Calculated properties

optB88-vdW//rev-vdW-DF2 gives CH3OH* → CH2OH* + H* on Ru(0001) at a DMPD precoverage of 1.3 nm⁻² (1.59 nm² cell, dmpd: 2,4-dimethylpentadienyl) (remark: the same calculation in rev-vdW-DF2 missed its lab check on clean surfaces' barriers; the clean surface's cell may differ in width) a difference in gas-referenced transition-state energy between the covered and clean surfaces (covered − clean) of 0.15 eV.
optB88-vdW//rev-vdW-DF2 gives the reaction Ir(C2H4)2(acac)* + O* → Ir(CH3C(O)CC(CH3)O)(C2H4)2* + OH* on Ir(111) precovered with 7.4 O per nm² (1.61 nm² cell, acac: acetylacetonate) (remark: the same calculation in rev-vdW-DF2 missed its lab check on clean surfaces' barriers; the clean surface's cell may differ in width) a difference in gas-referenced transition-state energy between the covered and clean surfaces (covered − clean) of 1.44 eV.